DFT results

Compound & Symmetry & Case & Theory & Calculated energy gap [eV] \\
\hline
W$_2$N$_3$I$_3$ & No. 6 & same cell size and shape as U$_2$N$_3$I$_3$ & HSE06 hybrid DFT & 0.6 \\
NaUO$_4$ & No. 166 & +3.6% isotropic strain within the (0001) plane & HSE06 hybrid DFT & 0.0 \\